DFT results

Q: What does r²SCAN+rVV10 give for orthorhombic TlMgCl3 (space group Pnma)?
A: The calculated VBM–CBM gap is 3.19 eV.